When O vacancy in the vicinity of the a-Al2O3/a-HfO2 interface (0.9 Å into the amorphous Al2O3 from interface 1, at a site bonded to 2 Al + 1 Hf) is calculated with DFT-HSE06 (remark: one site in one model; a metastable level; a lower structure may be missing; this method missed its lab check; includes rebonding), the energy of the vertical +1 → +2 charge transition level measured from the valence band edge of amorphous HfO2 is 1.29 eV, the E_rel (q: +1 → +2, after the vertical transition) is 2.67 eV and the ΔQ = (Σ mi ΔR_i²)^½ between charge states +2 and +1 is 16.1 amu^½ Å.